{"formula": "SnBaO2", "sg": "P4/nmm", "xc": "vdW-DF-C09", "average volume per atom [Å^3/atom]": 19}